Computed values

- LaPd2PtSi (I4mm): r²SCAN abs. cross section per particle volume (small sphere in water, 400–700 nm) 16 μm²/μm³, abs. cross section per particle volume (small sphere in water, 700–1350 nm) 6.3 μm²/μm³
- Nb3ZnC2 (P63/mmc): r²SCAN abs. cross section per particle volume (small sphere in water, 400–700 nm) 12 μm²/μm³, abs. cross section per particle volume (small sphere in water, 700–1350 nm) 3.4 μm²/μm³
- LiTb5Sn3 (P63/mcm): r²SCAN abs. cross section per particle volume (small sphere in water, 400–700 nm) 17 μm²/μm³, abs. cross section per particle volume (small sphere in water, 700–1350 nm) 5.6 μm²/μm³
- BaSrCuGe3 (Fmmm): r²SCAN abs. cross section per particle volume (small sphere in water, 400–700 nm) 12 μm²/μm³, abs. cross section per particle volume (small sphere in water, 700–1350 nm) 5.1 μm²/μm³
- Y2Cu4ZnSi3 (P-4m2): r²SCAN abs. cross section per particle volume (small sphere in water, 400–700 nm) 19 μm²/μm³, abs. cross section per particle volume (small sphere in water, 700–1350 nm) 7.2 μm²/μm³
- YZn4Ga3 (P4/mmm): r²SCAN abs. cross section per particle volume (small sphere in water, 400–700 nm) 11 μm²/μm³, abs. cross section per particle volume (small sphere in water, 700–1350 nm) 6.4 μm²/μm³
- ScCu6Si2 (P4/mmm): r²SCAN abs. cross section per particle volume (small sphere in water, 400–700 nm) 19 μm²/μm³, abs. cross section per particle volume (small sphere in water, 700–1350 nm) 4.6 μm²/μm³
- PtSn4 (Ccce): r²SCAN abs. cross section per particle volume (small sphere in water, 400–700 nm) 9.0 μm²/μm³, abs. cross section per particle volume (small sphere in water, 700–1350 nm) 3.0 μm²/μm³
- CaPd4P3 (P4/mmm): r²SCAN abs. cross section per particle volume (small sphere in water, 400–700 nm) 22 μm²/μm³, abs. cross section per particle volume (small sphere in water, 700–1350 nm) 9.1 μm²/μm³
- YCuSi (P-6m2): r²SCAN abs. cross section per particle volume (small sphere in water, 400–700 nm) 29 μm²/μm³, abs. cross section per particle volume (small sphere in water, 700–1350 nm) 4.7 μm²/μm³
- Sr2Mg3AgSn4 (P-4m2): r²SCAN abs. cross section per particle volume (small sphere in water, 400–700 nm) 13 μm²/μm³, abs. cross section per particle volume (small sphere in water, 700–1350 nm) 7.9 μm²/μm³
- Sr2Cu7Al12 (P-3): r²SCAN abs. cross section per particle volume (small sphere in water, 400–700 nm) 12 μm²/μm³, abs. cross section per particle volume (small sphere in water, 700–1350 nm) 3.9 μm²/μm³
- LaRhPN (P4/nmm): r²SCAN abs. cross section per particle volume (small sphere in water, 400–700 nm) 11 μm²/μm³, abs. cross section per particle volume (small sphere in water, 700–1350 nm) 9.7 μm²/μm³
- Ni3InSn5 (P6/mmm): r²SCAN abs. cross section per particle volume (small sphere in water, 400–700 nm) 14 μm²/μm³, abs. cross section per particle volume (small sphere in water, 700–1350 nm) 3.1 μm²/μm³
- CaMg8Ag4 (I4/mmm): r²SCAN abs. cross section per particle volume (small sphere in water, 400–700 nm) 21 μm²/μm³, abs. cross section per particle volume (small sphere in water, 700–1350 nm) 1.9 μm²/μm³
- AuSb2As (Pmm2): r²SCAN abs. cross section per particle volume (small sphere in water, 400–700 nm) 7.0 μm²/μm³, abs. cross section per particle volume (small sphere in water, 700–1350 nm) 2.5 μm²/μm³
- YMg8Ni4 (I4/mmm): r²SCAN abs. cross section per particle volume (small sphere in water, 400–700 nm) 17 μm²/μm³, abs. cross section per particle volume (small sphere in water, 700–1350 nm) 5.2 μm²/μm³
- ZrAu2Zn3 (P6/mmm): r²SCAN abs. cross section per particle volume (small sphere in water, 400–700 nm) 16 μm²/μm³, abs. cross section per particle volume (small sphere in water, 700–1350 nm) 5.5 μm²/μm³
- Pd3Sn2Ge (P21/m): r²SCAN abs. cross section per particle volume (small sphere in water, 400–700 nm) 16 μm²/μm³, abs. cross section per particle volume (small sphere in water, 700–1350 nm) 3.9 μm²/μm³
- PtIn2 (C2/m): r²SCAN abs. cross section per particle volume (small sphere in water, 400–700 nm) 15 μm²/μm³, abs. cross section per particle volume (small sphere in water, 700–1350 nm) 4.3 μm²/μm³
- YAu3Al2 (Cmmm): r²SCAN abs. cross section per particle volume (small sphere in water, 400–700 nm) 17 μm²/μm³, abs. cross section per particle volume (small sphere in water, 700–1350 nm) 7.0 μm²/μm³
- Sr2LaGe6 (P6/mmm): r²SCAN abs. cross section per particle volume (small sphere in water, 400–700 nm) 18 μm²/μm³, abs. cross section per particle volume (small sphere in water, 700–1350 nm) 7.4 μm²/μm³
- Zn3Ga3Al (R-3): r²SCAN abs. cross section per particle volume (small sphere in water, 400–700 nm) 2.9 μm²/μm³, abs. cross section per particle volume (small sphere in water, 700–1350 nm) 0.81 μm²/μm³
- ZnIn5Ga4 (C2/m): r²SCAN abs. cross section per particle volume (small sphere in water, 400–700 nm) 3.1 μm²/μm³, abs. cross section per particle volume (small sphere in water, 700–1350 nm) 0.83 μm²/μm³